First-principles data

Q: What does HSE06+D3 give for C7H6As2 (space group P21, monoclinic)?
A: The mean atomic volume is 12.8 Å3/atom.